Simulation summary

1. Sr(001) on Al-ended Nb2AlC(0001) (211 MAX structure): r2SCAN+rVV10 work of separation 1.44 J/m², work of adhesion (at most twice the metal's surface energy) 0.84 J/m², contact angle 0 degrees, spacing 2.61 Å
2. trigonal CaMg2Sb2(0001) grown on orthorhombic Sb2Se3(100): r2SCAN+rVV10 work of separation 0.41 J/m², shortest distance across 2.63 Å, interface dipole -0.46 eV
3. S in place of N at the interface of Pt(311) on GaN(10-10), 2.02×10¹⁴ per cm²: HSE06 (remark: a lone dopant may differ; an idealized interface; the same calculation in r2SCAN failed its lab check on Si and Ge) electron barrier 1.35 eV, hole barrier 1.84 eV
4. Ir3Ti on amorphous Al2O3: r2SCAN with HSE06 band edges (remark: a learned potential made the glass; doubtful) hole barrier 3.713 eV